DFT results

tetragonal Sc2Pd9In (P4/mmm, No. 123) was studied in r2SCAN, where its closest Sc–Pd contact distance equals 2.79 Å, its Pd–Pd nearest-neighbor distance equals 2.80 Å and its closest Pd–In contact distance equals 2.82 Å.

Within r2SCAN+rVV10, tetragonal ordered RbLiSe0.5S0.5 (P4mm, No. 99) is found to have a closest Li–S contact distance of 2.57 Å, a closest Li–Se contact distance of 2.63 Å, a closest Rb–Li contact distance of 3.30 Å and a closest Rb–Se contact distance of 3.40 Å.

tetragonal TaNi2Zn (P4/mmm, No. 123) was studied in r2SCAN, where its closest Ni–Zn contact distance equals 2.49 Å and its closest Ta–Ni contact distance equals 2.67 Å.

Within r2SCAN, orthorhombic Y2NiRh2 (Immm, No. 71) is found to have a closest Ni–Rh contact distance of 2.51 Å and a closest Y–Rh contact distance of 2.81 Å.

monoclinic NaZr2F8 (C2/m, No. 12) was studied in r2SCAN, where its closest Zr–F contact distance equals 2.16 Å and its closest Na–F contact distance equals 2.45 Å.

monoclinic AmGe2VO7 (C2, No. 5) was studied in r2SCAN+U, where its closest Ge–O contact distance equals 1.74 Å, its closest V–O contact distance equals 1.96 Å and its closest Am–O contact distance equals 2.30 Å.

CuTiTaS4 (Imma) was studied in r2SCAN, where its closest Cu–S contact distance equals 2.23 Å, its closest Ti–S contact distance equals 2.46 Å and its closest Ta–S contact distance equals 2.47 Å.

rhombohedral Zr2FeCo3 (R-3m, No. 166) was studied in r2SCAN, where its closest Fe–Co contact distance equals 2.45 Å and its closest Zr–Co contact distance equals 2.85 Å.

triclinic C6H7K2NO9S (P-1, No. 2) was studied in r2SCAN+rVV10, where its closest O–H contact distance equals 0.97 Å, its closest C–H contact distance equals 1.08 Å, its closest O–N contact distance equals 1.25 Å, its closest C–O contact distance equals 1.27 Å, its closest C–N contact distance equals 1.40 Å and its closest O–S contact distance equals 1.45 Å.

tetragonal MnPd14Ga (P4/mmm, No. 123) was studied in r2SCAN, where its closest Pd–Ga contact distance equals 2.72 Å, its Pd–Pd nearest-neighbor distance equals 2.72 Å and its closest Mn–Pd contact distance equals 2.73 Å.

orthorhombic BaLaCuCmO5 (Cmmm, No. 65) was studied in r2SCAN+U, where its closest Cu–O contact distance equals 1.93 Å, its closest curium–oxygen separation equals 2.32 Å, its closest La–O contact distance equals 2.36 Å and its closest Ba–O contact distance equals 2.92 Å.

tetragonal Mg5Al2Sn (I4/mcm, No. 140) was studied in r2SCAN, where its Al–Al nearest-neighbor distance equals 2.62 Å, its closest Mg–Al contact distance equals 2.78 Å and its closest Mg–Sn contact distance equals 3.02 Å.